{"compound": "zinc-blende GaAs", "space_group": "F-43m", "system": "+3.6% uniaxial strain along [111]", "method": "Tersoff (force field)", "strain energy Es [meV atom⁻¹]": 8.969, "σ (uniaxial, tension positive) [GPa]": 3.567}